Computed values

Formula, Space group, Case, Theory, Electron affinity χ [eV]
orthorhombic SrScCuTe₃, Cmcm, "(110) surface plane, d_slab = 8.0 Å", HSE06, 3.20